* tetragonal GdCo₂B₂C [#139]: r2SCAN unscreened plasma energy of free electrons 3.15 eV, least unscreened plasma energy over polarisations 2.28 eV, lowest plasmon 18.86 eV, sunlight absorbed by an opaque piece 43 %, daylight through a 10 nm film 19 %, width of hyperbolic range 0.00 eV
* hexagonal barium rhodate (BaRhO₃) [#194]: r2SCAN unscreened plasma energy of free electrons 2.32 eV, least unscreened plasma energy over polarisations 0.71 eV, lowest plasmon 1.48 eV, width of clear window above plasmon 1.66 eV, sunlight absorbed by an opaque piece 76 %, daylight through a 10 nm film 83 %
* tetragonal Ti₅Fe₄Pt [#123]: r2SCAN unscreened plasma energy of free electrons 4.62 eV, least unscreened plasma energy over polarisations 3.82 eV, lowest plasmon 14.60 eV, sunlight absorbed by an opaque piece 42 %, daylight through a 10 nm film 27 %, width of hyperbolic range 0.00 eV
* tetragonal Sr₂Ni₃CuSn₄ [#115]: r2SCAN unscreened plasma energy of free electrons 4.56 eV, least unscreened plasma energy over polarisations 3.71 eV, lowest plasmon 12.71 eV, plasmonic quality −ε1/ε2 at 633 nm 0.50, sunlight absorbed by an opaque piece 39 %, daylight through a 10 nm film 42 %
* tetragonal ordered Ta₂.₅Nb₀.₅Rh [#115]: r2SCAN unscreened plasma energy of free electrons 3.74 eV, lowest plasmon 10.44 eV, plasmonic quality −ε1/ε2 at 633 nm 0.06, sunlight absorbed by an opaque piece 34 %, daylight through a 10 nm film 10 %, width of hyperbolic range 0.00 eV
* orthorhombic ScZr₆Zn [#38]: r2SCAN unscreened plasma energy of free electrons 2.05 eV, least unscreened plasma energy over polarisations 1.85 eV, lowest plasmon 15.37 eV, plasmonic quality −ε1/ε2 at 633 nm 0.11, sunlight absorbed by an opaque piece 37 %, daylight through a 10 nm film 20 %
* monoclinic PtAg₂Au [#12]: r2SCAN unscreened plasma energy of free electrons 6.91 eV, least unscreened plasma energy over polarisations 6.61 eV, plasmonic quality −ε1/ε2 at 633 nm 0.53, sunlight absorbed by an opaque piece 33 %, daylight through a 10 nm film 32 %, width of hyperbolic range 0.00 eV
* tetragonal TaRh₃Ga₂ [#123]: r2SCAN unscreened plasma energy of free electrons 5.28 eV, least unscreened plasma energy over polarisations 5.09 eV, lowest plasmon 21.37 eV, sunlight absorbed by an opaque piece 43 %, daylight through a 10 nm film 21 %, width of hyperbolic range 0.00 eV
* tetragonal Mg₄Pd₅In [#123]: r2SCAN unscreened plasma energy of free electrons 7.11 eV, least unscreened plasma energy over polarisations 6.76 eV, lowest plasmon 12.19 eV, plasmonic quality −ε1/ε2 at 633 nm 1.4, sunlight absorbed by an opaque piece 24 %, daylight through a 10 nm film 47 %
* cubic Ca₆YSe₈ [#225]: r2SCAN+rVV10 unscreened plasma energy of free electrons 1.49 eV, lowest plasmon 10.20 eV, sunlight absorbed by an opaque piece 82 %, daylight through a 10 nm film 95 %, mean interband ε2 from 800 to 2500 nm 3.7
* orthorhombic ZrMoP [#62]: r2SCAN unscreened plasma energy of free electrons 4.01 eV, least unscreened plasma energy over polarisations 3.11 eV, lowest plasmon 20.64 eV, sunlight absorbed by an opaque piece 41 %, daylight through a 10 nm film 22 %, width of hyperbolic range 0.00 eV
* orthorhombic Mg₂Ir₃Al₉ [#63]: r2SCAN unscreened plasma energy of free electrons 3.55 eV, least unscreened plasma energy over polarisations 2.84 eV, lowest plasmon 18.20 eV, sunlight absorbed by an opaque piece 44 %, daylight through a 10 nm film 30 %, width of hyperbolic range 0.00 eV
* Hf3O [R-3c]: r2SCAN unscreened plasma energy of free electrons 2.22 eV, least unscreened plasma energy over polarisations 1.85 eV, sunlight absorbed by an opaque piece 47 %, daylight through a 10 nm film 28 %, mean interband ε2 from 800 to 2500 nm 30
* hexagonal TiMnC [#189]: r2SCAN unscreened plasma energy of free electrons 2.34 eV, least unscreened plasma energy over polarisations 1.69 eV, lowest plasmon 13.25 eV, sunlight absorbed by an opaque piece 46 %, daylight through a 10 nm film 12 %, width of hyperbolic range 0.00 eV
* hexagonal Sc₆NiP₂ [#189]: r2SCAN unscreened plasma energy of free electrons 2.30 eV, least unscreened plasma energy over polarisations 1.48 eV, lowest plasmon 15.82 eV, sunlight absorbed by an opaque piece 51 %, daylight through a 10 nm film 37 %, width of hyperbolic range 0.00 eV
* tetragonal LaZn₄Ga₃ [#123]: r2SCAN unscreened plasma energy of free electrons 5.39 eV, least unscreened plasma energy over polarisations 4.21 eV, lowest plasmon 13.30 eV, sunlight absorbed by an opaque piece 39 %, daylight through a 10 nm film 16 %, width of hyperbolic range 0.00 eV
* HoRh3B2 [P6/mmm]: r2SCAN unscreened plasma energy of free electrons 4.93 eV, least unscreened plasma energy over polarisations 2.94 eV, lowest plasmon 12.97 eV, plasmonic quality −ε1/ε2 at 633 nm 0.14, sunlight absorbed by an opaque piece 40 %, daylight through a 10 nm film 30 %
* tetragonal Sr₂Rh₃PdSb₄ [#115]: r2SCAN unscreened plasma energy of free electrons 4.21 eV, least unscreened plasma energy over polarisations 2.85 eV, lowest plasmon 14.27 eV, plasmonic quality −ε1/ε2 at 633 nm 0.48, sunlight absorbed by an opaque piece 41 %, daylight through a 10 nm film 48 %
* perovskite NdNiO₃ [#62]: r2SCAN+U unscreened plasma energy of free electrons 2.72 eV, sunlight absorbed by an opaque piece 71 %, daylight through a 10 nm film 75 %, width of hyperbolic range 0.00 eV, mean interband ε2 from 800 to 2500 nm 6.4
* monoclinic Ti₅Ta₂Mo₅ [#12]: r2SCAN unscreened plasma energy of free electrons 4.02 eV, least unscreened plasma energy over polarisations 3.02 eV, lowest plasmon 11.46 eV, plasmonic quality −ε1/ε2 at 633 nm 0.10, sunlight absorbed by an opaque piece 36 %, daylight through a 10 nm film 18 %
* Zr4NiGe [I422]: r2SCAN unscreened plasma energy of free electrons 2.96 eV, least unscreened plasma energy over polarisations 2.74 eV, lowest plasmon 16.90 eV, plasmonic quality −ε1/ε2 at 633 nm 0.38, sunlight absorbed by an opaque piece 38 %, daylight through a 10 nm film 28 %
* rhombohedral Sr₃Ag₇Zn₂ [#166]: r2SCAN unscreened plasma energy of free electrons 4.13 eV, least unscreened plasma energy over polarisations 3.80 eV, lowest plasmon 8.43 eV, plasmonic quality −ε1/ε2 at 633 nm 1.6, sunlight absorbed by an opaque piece 21 %, daylight through a 10 nm film 42 %
* cubic CrMnPtGa [#216]: r2SCAN unscreened plasma energy of free electrons 5.02 eV, lowest plasmon 15.03 eV, sunlight absorbed by an opaque piece 51 %, daylight through a 10 nm film 30 %, mean interband ε2 from 800 to 2500 nm 11
* orthorhombic CaScSn₂ [#38]: r2SCAN unscreened plasma energy of free electrons 3.30 eV, least unscreened plasma energy over polarisations 2.08 eV, lowest plasmon 13.15 eV, sunlight absorbed by an opaque piece 52 %, daylight through a 10 nm film 25 %, width of hyperbolic range 0.00 eV